Task: estimate the r2SCAN+rVV10 result for polar orthorhombic (Pca21) ZrO2 with La on 6.25% of the cation sites and compensating vacancies on 1.56% of the O sites ((001) film at +2% biaxial strain, one quasi-random Zr30La2O63 cell).
Answer: cell volume divided by the number of cation sites 35.55 Å³, mean polar displacement of the anions from their fluorite sites 0.248 Å and mean of the two in-plane normal stresses (positive in tension) 7.2 GPa

Task: estimate the RPBE//rev-vdW-DF2 result for the surface reaction CH2CNH* → CH2CN* + H* on the Ni-terminated δ-Ni2Si(100) surface (axes b < a < c) (remark: not checked against measurements).
Answer: reaction energy with each species adsorbed separately -0.03 eV

Q: What does r2SCAN+rVV10 give for the tetragonal (P42/nmc) phase of HfO2 doped with Sc on 6.25% of cation sites, with 1.56% of the O sites vacant for charge compensation (clamped to the polar phase's (111) plane at -1% biaxial strain, in its own lowest orientation, one quasi-random Hf30Sc2O63 cell) (remark: not checked against measurements; the tetragonal cell is distorted, and is tetragonal only on average)?
A: The smallest pseudocubic lattice constant is 5.072 Å, the intermediate pseudo-cubic cell parameter is 5.076 Å and the max(apc, bpc, cpc) is 5.142 Å.

Task: estimate the PBE0-D3(BJ)//ωB97X-D3(BJ) result for gaseous MoCl2 (name: molybdenum dichloride) (remark: not checked against measurements).
Answer: vertical ionization energy 8.83 eV, adiabatic ionisation energy 8.64 eV, vertical EA 1.72 eV, adiabatic EA 2.38 eV and vertical detachment energy of the anion 2.78 eV

Q: What does B2GP-PLYP-D3(BJ)//ωB97X-D3(BJ) give for the SiCl2 + Cl⁺ + 2e⁻ channel in the electron ionization of gas-phase SiCl3 (remark: not checked against measurements)?
A: The thermochemical onset at 0 K is 15.72 eV.

Q: What does PBEsol on HSE06 geometries give for a Ga-site vacancy complexed with a F substitutional on N in wurtzite GaN (charge +1, spin 1, about Cs symmetry, nucleus: Ga with 4 N at 1.92 to 1.95 Å, 1.92 Å from the atom with the most spin, mean of 2 alike) (remark: the ground state is unsure)?
A: The nuclear quadrupole coupling constant (NQCC) of gallium-69 is -9.85 MHz and the spin-up minus spin-down electron count in the atom's Voronoi cell is -0.001 electrons.

Task: estimate the r2SCAN molecular dynamics result for one impact of a neutral 25 eV Ar atom on clean Si0.5Ge0.5(100) p(2x2) slab with tilted dimers (incident along the normal, on a line that passes 0.68 Å from Ge 4.4 Å below the top and 1.25 Å from Si 5.8 Å below the top, slab at 0 K, depths below the host's highest atom, negative above it) (remark: one trajectory, not a mean).
Answer: ΔE_pot at 1.2 fs -0.04 eV, ΔE_pot at 7.1 fs 0.01 eV, ΔE_pot at 13 fs 0.29 eV, ΔE_pot at 19 fs 1.13 eV, ΔE_pot at 25.1 fs 2.71 eV and ΔE_pot at 31.5 fs 4.25 eV

Task: estimate the PBE0-D3(BJ)/SMD//B3LYP-D4 with no outer waters result for the aqueous conversion of [Ga(C3H7NO2)(OH)(H2O)4]²⁺ (octahedral, singlet, ligand bound by 1 carboxyl O, protonated at amine N) to [Ga(C3H6NO2)(H2O)4]²⁺ (octahedral, singlet, ligand bound by 1 amine N and 1 carboxyl O) (balanced by liquid water; ligand, in any protonation state: β-alaninate) (remark: not checked against measurements).
Answer: standard free energy change ΔG° at 25 °C 5.5 kJ mol⁻¹

Task: estimate the DFT (PBEsol) result for layered hexagonal Al0.67Sc0.33N doped with 16.7 cat% Gd, held flat (stress-free, one quasi-random Al24Sc16Gd8N48 cell) (remark: not checked against measurements).
Answer: lattice constant a 3.546 Å and lattice constant c 4.494 Å

Q: What does rev-vdW-DF2 give for CH2CHO* → CHCHO* + H* on W(110) (remark: this method missed its lab check)?
A: The activation barrier relative to the adsorbed reactant is 0.42 eV.

Q: What does ωB97M-V/SMD//B3LYP-D4 give for the third transition state in the aqueous cleavage of the Si-N bond of Si(NH2)F2-NH2 (a cluster model of silicon nitride) by OH⁻ (3 further explicit waters, etchant at 1 mol/L, associative path; at this point: Si-N breaks and H transfer)?
A: The WBI of the Si–N bond to the leaving group is 0.17, the IAO partial charge of the central Si is 1.89 e and the IAO atomic charge on the departing N atom is -0.82 e.

Q: What does RPBE//r2SCAN+rVV10 give for the ligand transfer F* + BBr3 → Br* + BFBr2, which hands Br to a top Hf atom (originally bonded to 5 F and 3 O) on m-HfO2(-111) fluorinated to 18.3 F per nm² (1.31 nm² cell) (remark: not checked against measurements; a surface atom is also pulled from its site; the starting site has a lower form; the surface is metastable, as it has a lower form)?
A: The reaction energy from the separated reactants to the adsorbed products, before desorption is -0.26 eV.

Q: What does scalar-relativistic r2SCAN give for a single gas-phase pair of neutral Cu and Kr atoms (lowest electronic state found, relative to the separate atoms) (remark: not checked against measurements)?
A: The energy relative to the separated atoms at R = 2 Å is 1.003 eV, the energy relative to the separated atoms at R = 2.2 Å is 0.344 eV, the energy relative to the separated atoms at R = 2.4 Å is 0.104 eV and the energy relative to the separated atoms at R = 2.6 Å is 0.018 eV.

Q: What does hybrid DFT (HSE06) give for a vacancy of Zn in InGaZnO4 (P2/m) (Ga and Zn ordered in rows, charge -1, spin 1/2, about Cs symmetry, nucleus: Ga with 5 O at 1.85 to 2.18 Å, 4.46 Å from the atom with the most spin, mean of 2 alike) (remark: this charge is never the stable one; the isotropic part lacks core polarization)?
A: The ⁶⁹Ga isotropic hyperfine coupling is -6.47 MHz and the dipolar hyperfine coupling T(⁶⁹Ga) (A∥ = A_iso + 2T) is 0.40 MHz.

Q: What does rev-vdW-DF2 give for Ru(cyclo[C(C(CH3)2)CHCHC(CH3)CHCH]) adsorbed on Ru(0001)?
A: The q_Bader(ads) is -0.36 e, the ΔΦ upon adsorption (1 adsorbate per 1.59 nm²) is -1.21 eV and the upper end of the adsorbate's harmonic vibrational spectrum is 3093 cm⁻¹.

Q: What does HISS give for an interstitial O2 molecule in amorphous In-Ga-Zn oxide (In:Ga:Zn = 5:1:6) (at a site beside a void where it rests at charge 0 as a triplet O2 molecule, with O bonded to no metal, and O bonded to In at 2.60 Å) (remark: a learned potential made the glass; not checked against measurements, and a related check on crystals missed; one site in one model)?
A: The effective correlation energy U_eff is 0.66 eV.

Q: What does RPBE//PBE0-D3(BJ) give for the gas-phase reaction Mo((CH3)3CN)2(N(CH3)2)2 → Mo((CH3)3CN)2(CH3NCH2) + HN(CH3)2 (remark: not checked against measurements)?
A: The reaction enthalpy ΔrH at T = 298 K is 167.4 kJ mol⁻¹.

Q: What does PBEsol ΔSCF on r2SCAN+rVV10 geometries give for an N atom (in C2H9N2Si; bonded to 2 H and Si) of the adsorbed product of the step N-SiH(NMe2)2* + NH3 → N-SiH(NH2)(NMe2)* + HNMe2 (earlier: SiH(NMe2)3 binds at N-H and loses NMe2 as HNMe2) on β-Si3N4(0001) with 6.0 NH2 and 6.0 NH per nm² (coverage 0.67 per nm²) (remark: not checked against measurements; the product may have lower forms)?
A: The N 1s CLS relative to N coordinated to 3 H in an isolated NH3 molecule is -2.78 eV.

Q: What does RPBE//r2SCAN+rVV10 give for the etch reaction GaF3(s) + 3 HCOOH(g) → Ga(HCOO)3(g) + 3 HF(g) of bulk solid GaF3 (R-3c) (remark: only r2SCAN+rVV10 has a lab check's verdict)?
A: The overall reaction energy per atom removed is 1.04 eV.

Q: What does r2SCAN on HSE06 geometries give for B on Si's site next to Mg on Si's site in alpha-quartz SiO2 (P3221) (charge 0, spin 1/2, about C1 symmetry)?
A: The total spin-up minus spin-down population of the B atoms is 0.00 electrons, the total spin-up minus spin-down population of the Mg atoms is 0.00 electrons, the total spin-up minus spin-down population of the O atoms is 1.00 electrons and the total spin-up minus spin-down population of the Si atoms is 0.00 electrons.

Q: What does scalar-relativistic MP2 give for a single gas-phase pair of neutral Be and Ta atoms (lowest electronic state found, relative to the separate atoms) (remark: not checked against measurements; lacks spin-orbit coupling, which matters here)?
A: The energy relative to the separated atoms at R = 2.2 Å is -0.861 eV.

Q: What does ωB97M-V/SMD//B3LYP-D4 give for the first transition state in the aqueous cleavage of the Si-Si bond of Si(OH)3-SiH3 (a cluster model of silicon) by two HF (3 further explicit waters, etchant at 1 mol/L, its parts already together, associative path; at this point: Si-F forms)?
A: The Wiberg bond order (WBO) of the silicon–silicon bond to the leaving group is 0.91, the IAO partial charge of the central Si is 1.51 e, the IAO atomic charge on the departing Si atom is 0.34 e and the bond order (Wiberg) of the nascent Si–F bond is 0.20.

Task: estimate the PBEsol ΔSCF on r2SCAN geometries result for a H interstitial complexed with an Al substitutional on Zr in monoclinic ZrO2 (P21/c, No. 14) (charge 0, atom: O with 1 H at 0.97 Å, 1 Al at 2.13 Å and 2 Zr at 2.32 Å, 1.0 Å from the defect) (remark: such values missed their lab check).
Answer: O 1s XPS chemical shift vs. the equivalent site in the defect-free crystal 1.79 eV and ΔEB(O 1s) relative to the perfect-crystal O site average 1.56 eV

Task: estimate the r2SCAN-D4/SMD//B3LYP-D4 result for the wet-etch step in which H3PO4 in water breaks the Hf-O bond of the HfO2 cluster model Hf(OH)2F-OHf(OH)3 (3 further explicit waters, etchant at 1 mol/L, a path on which the metal first binds the new group) (remark: this method missed its lab check; includes the metal's uptake of water; the metal may hold too few waters; forms with a further bridge, which can be much lower, were left out).
Answer: ΔG of the reactant complex vs. separated reactants (25 °C) -103.5 kJ mol⁻¹, G_rel of the 1st TS (forming Hf–O bond, 25 °C, zero at separated reactants) -85.4 kJ mol⁻¹, Gibbs free energy of the first intermediate (bond intact, new non-water ligand on the metal) relative to the separated reactants at 25 °C -136.3 kJ mol⁻¹, Gibbs free energy of the second intermediate (bond intact, new non-water ligand on the metal) relative to the separated reactants at 25 °C -81.6 kJ mol⁻¹, Gibbs energy ΔG of the Hf–O bond-breaking transition state TS3 at 25 °C referenced to infinitely separated reactants -67.6 kJ mol⁻¹ and relative free energy of the product complex (PC) at 25 °C, with the sum of the isolated reactants set to zero -93.6 kJ mol⁻¹